Calculated properties

Formula	Method	Remark	Theoretical energy gap of the slab [eV]
amorphous-SiO2/mostly crystalline HfO2 interface with an oxide layer of Bi and La in a 75:25 ratio	r2SCAN with HSE06's opening	a learned potential made the glass	4.131
amorphous SiO2/largely crystalline HfO2 with an oxide layer of 75% Dy and 25% Ta	r2SCAN with HSE06's opening	a learned potential made the glass; 4f levels left out	4.969
amorphous-SiO2/mostly crystalline HfO2 interface with an oxide layer of Ge and Ti in a 50:50 ratio	r2SCAN with HSE06's opening	a learned potential made the glass	4.227
amorphous SiO2/largely crystalline HfO2 with an oxide layer of 50% Ga and 50% In	r2SCAN with HSE06's opening	a learned potential made the glass	4.140